Simulation summary

transition-state theory on optB88-vdW//r2SCAN+rVV10 predicts that the reaction EtOH → OEt* + H* (by O-H scission, opening one of the surface's Si-O bonds; EtOH = ethanol) on amorphous SiO2 with 4.1 OH per nm² (1.45 nm² cell, gas at 10 Pa) (remark: r2SCAN+rVV10 missed its lab check on sticking probabilities; a lower path may exist; one patch of a glass that a learned potential made; the product can fall back, so it assumes a further step that takes 1 s; the slab has a lower form; with estimated vibrations) has a log10 of the net rate per site in s⁻¹, ignoring competing reactions (150 °C) of -3.9, a log10 of the net rate per site in s⁻¹, ignoring competing reactions (250 °C) of -4.7, a log10 of the net rate per site in s⁻¹, ignoring competing reactions (350 °C) of -6.0 and a log10 of the net rate per site in s⁻¹, ignoring competing reactions (450 °C) of -7.0.